{"compound": "3C-SiC", "space_group": "F-43m", "system": "Cd on Si's site, charge -2, no free-carrier scattering, 1e20 defects/cm³", "method": "PBEsol (partly with r2SCAN force constants) + T-matrix and Boltzmann transport", "remark": "the same calculation in r2SCAN missed its lab check on dopants that give free carriers; may not be converged in the phonon mesh; from a small supercell, whose images affect the defect strongly", "lattice thermal conductivity at 300 K (with only the defect's mass change) [W/(m K)]": 199}